Sc2TiSnO6 [P-31c] was studied in r²SCAN+rVV10, where its D_calc equals 3.61 g/cm³, its E_hull (compound itself excluded from the hull) equals 45 meV/atom and its cohesive energy Ec equals 6.61 eV/atom.

AlN [R-3m] was studied in r²SCAN, where its D_calc equals 2.94 g/cm³, its E_hull (compound itself excluded from the hull) equals 1074 meV/atom and its cohesive energy Ec equals 4.75 eV/atom. When AlN (P63mc) is measured, the cohesive energy is 266 kcal/mol (atomization energy per formula unit). When AlN (wurtzite, P63mc) is measured, the density is 3.26 g/cm³ (300 K).

Within r²SCAN+U+rVV10, Mn2VI6 [Pnnm] is found to have a D_calc of 5.10 g/cm³ and an E_hull (compound itself excluded from the hull) of 17 meV/atom.

Within r²SCAN+rVV10, Li26AgBi9 [P63/mcm] is found to have a D_calc of 4.79 g/cm³, an E_hull (compound itself excluded from the hull) of 8 meV/atom and a cohesive energy Ec of 2.48 eV/atom.

Within r²SCAN, BaBi [P-62m] is found to have a D_calc of 6.27 g/cm³ and a cohesive energy Ec of 3.26 eV/atom.

Within GGA-PBEsol, Li8LuScTi4Te13 [P3m1] is found to have a D_calc of 5.60 g/cm³, an E_hull (compound itself excluded from the hull) of 66 meV/atom and a DOS at the Fermi level of 0.26 per eV per atom.

Within r²SCAN, MnFe5B3 [Amm2] is found to have a D_calc of 7.17 g/cm³, an E_hull (compound itself excluded from the hull) of 92 meV/atom, a cohesive energy Ec of 5.19 eV/atom and a DOS at the Fermi level of 0.52 per eV per atom.

Within r²SCAN, NaTa2Se [P4/nmm] (spin-restricted) is found to have a D_calc of 9.15 g/cm³, a cohesive energy Ec of 5.31 eV/atom and a DOS at the Fermi level of 0.637 per eV per atom.

Within r²SCAN, SrMg2In2N4 [P4/m] is found to have a D_calc of 5.27 g/cm³ and a cohesive energy Ec of 3.82 eV/atom.

Ba2Al2Te5 [C2/c] was studied in r²SCAN, where its D_calc equals 4.66 g/cm³, its E_hull (compound itself excluded from the hull) equals 53 meV/atom and its cohesive energy Ec equals 3.77 eV/atom.

Be2O(CN2) [P-4m2] was studied in r²SCAN+rVV10, where its D_calc equals 2.47 g/cm³ and its cohesive energy Ec equals 6.00 eV/atom.

Within r²SCAN, SrMgGe2 [Pnma] is found to have a D_calc of 4.45 g/cm³, a cohesive energy Ec of 3.34 eV/atom and a DOS at the Fermi level of 0.212 per eV per atom.

Within r²SCAN, Mn2IrPtAlSi [P21/m] is found to have a D_calc of 10.39 g/cm³, an E_hull (compound itself excluded from the hull) of 65 meV/atom, a cohesive energy Ec of 5.29 eV/atom and a DOS at the Fermi level of 0.22 per eV per atom.

Pb3Se4 [P2] was studied in r²SCAN+rVV10, where its D_calc equals 7.74 g/cm³, its E_hull (compound itself excluded from the hull) equals 16 meV/atom and its cohesive energy Ec equals 3.43 eV/atom.

Within r²SCAN+U, BaLaMgF7 [P21/c] (spin-restricted) is found to have a D_calc of 5.02 g/cm³.

RuV2O5 [P-1] was studied in r²SCAN+U, where its D_calc equals 5.81 g/cm³ and its E_hull (compound itself excluded from the hull) equals 18 meV/atom.

Within r²SCAN, Lu3CuO5 [P63/mcm] is found to have a D_calc of 10.77 g/cm³, an E_hull (compound itself excluded from the hull) of 290 meV/atom and a cohesive energy Ec of 6.47 eV/atom.

SnSb2Se3S [Pmc21] was studied in r²SCAN+rVV10, where its D_calc equals 5.51 g/cm³, its E_hull (compound itself excluded from the hull) equals 14 meV/atom and its cohesive energy Ec equals 3.23 eV/atom.

Within r²SCAN+rVV10, Mo3Bi [Pmma] is found to have a D_calc of 10.30 g/cm³, an E_hull (compound itself excluded from the hull) of 42 meV/atom, a cohesive energy Ec of 5.10 eV/atom and a DOS at the Fermi level of 0.53 per eV per atom.

MgNi2Pd9Te2 [C2/m] was studied in r²SCAN, where its D_calc equals 9.94 g/cm³, its E_hull (compound itself excluded from the hull) equals 55 meV/atom, its cohesive energy Ec equals 4.01 eV/atom and its DOS at the Fermi level equals 0.54 per eV per atom.

Within r²SCAN, KGeSe3 [Cc] is found to have a D_calc of 3.75 g/cm³ and a cohesive energy Ec of 3.18 eV/atom.

LiMn2Hg [Fm-3m] was studied in r²SCAN, where its D_calc equals 7.92 g/cm³, its E_hull (compound itself excluded from the hull) equals 150 meV/atom, its cohesive energy Ec equals 2.16 eV/atom and its DOS at the Fermi level equals 0.57 per eV per atom.

Within r²SCAN, Bi4O5S [Ccc2] is found to have a D_calc of 8.76 g/cm³, an E_hull (compound itself excluded from the hull) of 16 meV/atom and a cohesive energy Ec of 3.78 eV/atom.

Within r²SCAN+U, LuCuO3 [P-1] is found to have a D_calc of 8.03 g/cm³.